1. Sc₂Au₂Zn (space group P4/mbm): r2SCAN electric field gradient V_zz at Sc 3.13 ×10²¹ V/m², Sc-site field-gradient asymmetry parameter 0.33, magnitude of the Sc quadrupole coupling constant 16.6 MHz, highest NQR transition frequency for Sc 3.53 MHz, electric field gradient V_zz at Zn 6.05 ×10²¹ V/m², Zn-site field-gradient asymmetry parameter 0.00
2. MgMnZrS₄ (space group Imma): r2SCAN electric field gradient V_zz at Mg -0.67 ×10²¹ V/m², Mg-site field-gradient asymmetry parameter 0.85, magnitude of the Mg quadrupole coupling constant 3.22 MHz, highest NQR transition frequency for Mg 0.873 MHz, electric field gradient V_zz at Mn 2.89 ×10²¹ V/m², Mn-site field-gradient asymmetry parameter 0.13
3. BiCrF₅ (space group C2/c): r²SCAN+U electric field gradient V_zz at Bi -8.15 ×10²¹ V/m², Bi-site field-gradient asymmetry parameter 0.24, magnitude of the Bi quadrupole coupling constant 83.2 MHz, highest NQR transition frequency for Bi 13.8 MHz, electric field gradient V_zz at Cr -4.29 ×10²¹ V/m², Cr-site field-gradient asymmetry parameter 0.13
4. LaUO₂(CN₂) (space group Cm): r2SCAN electric field gradient V_zz at La 8.40 ×10²¹ V/m², La-site field-gradient asymmetry parameter 0.11, magnitude of the La quadrupole coupling constant 41.8 MHz, highest NQR transition frequency for La 8.95 MHz, electric field gradient V_zz at C -3.92 ×10²¹ V/m², C-site field-gradient asymmetry parameter 0.04
5. WCr₈ (space group I4/mmm): r2SCAN electric field gradient V_zz at W -10.9 ×10²¹ V/m², W-site field-gradient asymmetry parameter 0.00
6. EuHfS₃ (space group Pnma): r2SCAN electric field gradient V_zz at Eu -7.44 ×10²¹ V/m², Eu-site field-gradient asymmetry parameter 0.28, magnitude of the Eu quadrupole coupling constant 163 MHz, highest NQR transition frequency for Eu 48.0 MHz, electric field gradient V_zz at Hf 5.80 ×10²¹ V/m², Hf-site field-gradient asymmetry parameter 0.61
7. SrYGa₃ (space group Cmcm): r2SCAN electric field gradient V_zz at Sr -0.60 ×10²¹ V/m², Sr-site field-gradient asymmetry parameter 0.43, magnitude of the Sr quadrupole coupling constant 4.39 MHz, highest NQR transition frequency for Sr 0.720 MHz, electric field gradient V_zz at Y 1.27 ×10²¹ V/m², Y-site field-gradient asymmetry parameter 0.39
8. Sc₄AlSnN₂ (space group P6̄m2): r2SCAN electric field gradient V_zz at Al -5.54 ×10²¹ V/m², Al-site field-gradient asymmetry parameter 0.00, magnitude of the Al quadrupole coupling constant 19.6 MHz, highest NQR transition frequency for Al 5.89 MHz, electric field gradient V_zz at Sn -32.9 ×10²¹ V/m², Sn-site field-gradient asymmetry parameter 0.00
9. Sr₂Pd₂Au (space group Immm): r2SCAN electric field gradient V_zz at Sr 3.92 ×10²¹ V/m², Sr-site field-gradient asymmetry parameter 0.97, magnitude of the Sr quadrupole coupling constant 28.9 MHz, highest NQR transition frequency for Sr 4.44 MHz, electric field gradient V_zz at Pd 13.8 ×10²¹ V/m², Pd-site field-gradient asymmetry parameter 0.48
10. Mg3RhIr2Sn3 (space group P-62m): r2SCAN electric field gradient V_zz at Sn 14.2 ×10²¹ V/m², Sn-site field-gradient asymmetry parameter 0.32
11. Ni₆AsTe₂ (space group I4mm): r2SCAN electric field gradient V_zz at As -2.70 ×10²¹ V/m², As-site field-gradient asymmetry parameter 0.00, magnitude of the As quadrupole coupling constant 20.3 MHz, highest NQR transition frequency for As 10.2 MHz
12. SrCaZnSbAs (space group Cmc2₁): r²SCAN+rVV10 electric field gradient V_zz at Sb -19.2 ×10²¹ V/m², Sb-site field-gradient asymmetry parameter 0.73, magnitude of the Sb quadrupole coupling constant 252 MHz, highest NQR transition frequency for Sb 69.7 MHz, electric field gradient V_zz at As -12.7 ×10²¹ V/m², As-site field-gradient asymmetry parameter 0.67